Calculated properties

Hf0.5Zr0.5O2 (polar orthorhombic Pca2₁) doped with Ca on 6.25% of the cation sublattice and charge-balanced by vacancies on 3.12% of O sites, (001) thin film, in-plane biaxial strain -2%, one Hf15Zr15Ca2O62 quasirandom supercell, homogeneous ferroelectric switching along the Pbcm path in which O²⁻ penetrates the cation planes | r²SCAN+rVV10 | mean anion shift relative to the cation sublattice 0.698 Å | mean effective charge of an anion over its switching displacement -1.94 e
polar orthorhombic (Pca21) Hf0.5Zr0.5O2 with uncompensated vacancies on 1.56% of the O sites, (111) film at -2% biaxial strain, one quasi-random Hf16Zr16O63 cell, uniform polarization reversal with oxygen crossing the cation planes, through Pbcm | r²SCAN+rVV10 | mean anion shift relative to the cation sublattice 0.653 Å | mean effective charge of an anion over its switching displacement -2.03 e
polar orthorhombic (Pca21) ZrO2 with Nd on 6.25% of the cation sites and compensating vacancies on 1.56% of the O sites, (001) film at 0% biaxial strain, one quasi-random Zr30Nd2O63 cell, uniform polarization reversal with oxygen crossing the cation planes, through Pbcm | r²SCAN+rVV10 | mean anion shift relative to the cation sublattice 0.712 Å | mean effective charge of an anion over its switching displacement -2.02 e
Sn-substituted Pca2₁ HfO2, 6.25% of cation sites, (111) thin film, in-plane biaxial strain 0%, one Hf30Sn2O64 quasirandom supercell, homogeneous ferroelectric switching along the Pbcm path in which O²⁻ penetrates the cation planes | r²SCAN+rVV10 | mean anion shift relative to the cation sublattice 0.701 Å | mean effective charge of an anion over its switching displacement -2.05 e
HfO2 (polar orthorhombic Pca2₁) doped with Sc on 6.25% of the cation sublattice and charge-balanced by vacancies on 1.56% of O sites, (111) thin film, in-plane biaxial strain -3%, one Hf30Sc2O63 quasirandom supercell, homogeneous ferroelectric switching along the Pbcm path in which O²⁻ penetrates the cation planes | r²SCAN+rVV10 | mean anion shift relative to the cation sublattice 0.672 Å | mean effective charge of an anion over its switching displacement -2.02 e
HfO2 (polar orthorhombic Pca2₁) doped with Al on 12.5% of the cation sublattice and charge-balanced by vacancies on 3.12% of O sites, (001) thin film, in-plane biaxial strain -2%, one Hf28Al4O62 quasirandom supercell, homogeneous ferroelectric switching along the Pbcm path in which O²⁻ penetrates the cation planes | r²SCAN+rVV10 (remark: a more distorted form of the stress-free polar phase is lower) | mean anion shift relative to the cation sublattice 0.849 Å | mean effective charge of an anion over its switching displacement -2.00 e
polar orthorhombic (Pca21) ZrO2 with Sc on 12.5% of the cation sites and compensating vacancies on 3.12% of the O sites, (001) film at -2% biaxial strain, one quasi-random Zr28Sc4O62 cell, uniform polarization reversal through the tetragonal structure | r²SCAN+rVV10 (remark: the polar phase is strongly distorted) | mean anion shift relative to the cation sublattice 0.389 Å | mean effective charge of an anion over its switching displacement -2.07 e
Ce-substituted Pca2₁ Hf0.5Zr0.5O2, 12.5% of cation sites, (111) thin film, in-plane biaxial strain -2%, one Hf14Zr14Ce4O64 quasirandom supercell, homogeneous ferroelectric switching along the Pbcm path in which O²⁻ penetrates the cation planes | r²SCAN+rVV10 | mean anion shift relative to the cation sublattice 0.717 Å | mean effective charge of an anion over its switching displacement -2.04 e
polar orthorhombic (Pca21) HfO2 with Ce on 12.5% of the cation sites, (111) film at -2% biaxial strain, one quasi-random Hf28Ce4O64 cell, uniform polarization reversal with oxygen crossing the cation planes, through Pbcm | r²SCAN+rVV10 | mean anion shift relative to the cation sublattice 0.710 Å | mean effective charge of an anion over its switching displacement -2.05 e
Ge,Sn-codoped polar orthorhombic ZrO2 (Pca2₁) with 3.12% Ge and 3.12% Sn on the cation sites, zero pressure, single Zr30GeSnO64 SQS realization, uniform (no nucleation or domain walls) switching via Pbcm with through-plane O displacement past the cations | r²SCAN+rVV10 | mean anion shift relative to the cation sublattice 0.755 Å | mean effective charge of an anion over its switching displacement -2.04 e
ZrO2 (polar orthorhombic Pca2₁) doped with Er on 6.25% of the cation sublattice and charge-balanced by vacancies on 1.56% of O sites, (111) thin film, in-plane biaxial strain -2%, one Zr30Er2O63 quasirandom supercell, homogeneous ferroelectric switching along the Pbcm path in which O²⁻ penetrates the cation planes | r²SCAN+rVV10 | mean anion shift relative to the cation sublattice 0.695 Å | mean effective charge of an anion over its switching displacement -2.01 e
wurtzite-type AlN with beryllium substituted on 16.7% and titanium on 16.7% of the cation sites, 0 GPa, one Al32Be8Ti8N48 quasirandom supercell, spatially uniform +P to −P switching through P6_3/mmc | r²SCAN+rVV10 | mean anion shift relative to the cation sublattice 1.107 Å | mean effective charge of an anion over its switching displacement -2.97 e